tetragonal CeCu₂Si₂(100) surface (I4/mmm), 6.0 Å film; r2SCAN+D3(BJ)+SOC; WF: 4.0 eV
(100)-oriented CaHf<sub>2</sub>Ir<sub>2</sub> surface (I4/mmm), d<sub>slab</sub> = 4.4 Å; r2SCAN meta-GGA; WF: 3.2 eV
(010)-oriented Sr<sub>2</sub>CaAu surface (Pnma), d<sub>slab</sub> = 10.3 Å; HSE06 hybrid DFT; WF: 2.6 eV
(001)-oriented PtCu surface (I4<sub>1</sub>/amd), d<sub>slab</sub> = 15.2 Å; r2SCAN meta-GGA; WF: 5.4 eV
(10-10)-oriented Ti<sub>2</sub>TaZn<sub>6</sub> surface (P6/mmm), d<sub>slab</sub> = 6.3 Å; HSE06 hybrid DFT; WF: 4.7 eV
(001)-oriented PdNi<sub>4</sub>Cu<sub>4</sub> surface (I4/mmm), d<sub>slab</sub> = 3.5 Å; r2SCAN meta-GGA; WF: 4.8 eV
Rh2Pt (I4/mmm), (100) surface, 6.8 Å film; mBEEF; WF: 4.8 eV
(001)-oriented Sr<sub>3</sub>Pd<sub>2</sub>As<sub>3</sub> surface (Cmcm), d<sub>slab</sub> = 7.9 Å; DFT (PBEsol); WF: 4.1 eV
(11-20)-oriented CaPdAgZn surface (R3m), d<sub>slab</sub> = 4.4 Å; HSE06 hybrid DFT (remark: doubtful); WF: 3.9 eV
(110)-oriented orthorhombic nickel germanide surface (Pnma), d<sub>slab</sub> = 8.7 Å; optB86b-vdW; WF: 4.6 eV
(11-20)-oriented TiCoSi<sub>4</sub> surface (R-3m), d<sub>slab</sub> = 9.0 Å; r2SCAN meta-GGA; WF: 4.5 eV
(010)-oriented Ta<sub>2</sub>Rh<sub>3</sub> surface (Fdd2), d<sub>slab</sub> = 13.1 Å; r2SCAN meta-GGA; WF: 4.5 eV
ScSb5Se6Te3, P substituting for Te (site 3 of 3) in a sheet, 1 in 9; AM05 (remark: doubtful); WF: 4.9 eV
Y4Sc3 (I4/mmm), (110) surface, 12.1 Å film; DFT (PBEsol); WF: 2.9 eV
(110)-oriented TiNbPdZn surface (P4mm), d<sub>slab</sub> = 4.0 Å; HISS+SOC; WF: 4.0 eV
(110)-oriented ordered MgZr<sub>0.5</sub>Ti<sub>0.5</sub> surface (P4mm), d<sub>slab</sub> = 8.4 Å; DFT-LDA; WF: 3.7 eV
Ti<sub>2</sub>SnN, (11-20)-oriented slab, thickness ≈ 8 Å, indices referred to the ordered cell, Pb substituted for the outermost Sn; HSE06 hybrid DFT; WF: 3.5 eV
MgPd5Ag4 (P4/mmm), (110) surface, 4.5 Å film; vdW-DF-C09 (remark: doubtful); WF: 4.8 eV
(110)-oriented Heusler HfNi<sub>2</sub>Al surface, d<sub>slab</sub> = 6.4 Å; TM; WF: 4.1 eV
Ag<sub>2</sub>Sn, (100)-oriented slab, ~7 Å thick, outermost Sn replaced by Bi; N12; WF: 3.9 eV
(101)-oriented U<sub>2</sub>BiN<sub>2</sub> surface (I4/mmm), d<sub>slab</sub> = 11.0 Å; DFT (PBEsol); WF: 2.5 eV
BaNiSn (P213), (001) surface, 13.7 Å film; HSE06 hybrid DFT; WF: 2.9 eV
PoBiBr (P3m1), freestanding sheet, 3 monolayers; r2SCAN+D3(BJ) (remark: doubtful: the k-mesh, or the interpolation on it, may be too coarse); WF: 3.7 eV
(11-20)-oriented BaHfAs<sub>2</sub> surface (P6<sub>3</sub>/mmc), d<sub>slab</sub> = 10.0 Å; r2SCAN meta-GGA; WF: 3.2 eV